DFT results

formula & symmetry & functional & result \\
\hline
AgInTeS & Cc, monoclinic & r2SCAN+rVV10 and r2SCAN & elastic constant (C44) 21.7 GPa; elastic constant (C55) 20.6 GPa; elastic constant (C66) 8.8 GPa; elastic constant (C15) -2.7 GPa; elastic constant (C25) 2.0 GPa; elastic constant (C35) -1.5 GPa \\
MgCd2S3 & Imm2 & DFT (r2SCAN) & elastic constant (C11) 91.2 GPa; elastic constant (C12) 36.5 GPa; elastic constant (C13) 53.8 GPa; elastic constant (C22) 91.1 GPa; elastic constant (C23) 53.3 GPa; elastic constant (C33) 72.8 GPa \\
BaVOF4 & Fdd2, orthorhombic & r2SCAN+U and HSE06 & elastic constant (C44) 23.0 GPa; elastic constant (C55) 21.6 GPa; elastic constant (C66) 18.8 GPa \\
Co2ScSnO6 & R3, rhombohedral & r2SCAN+U and HSE06 & elastic constant (C15) 0.0 GPa \\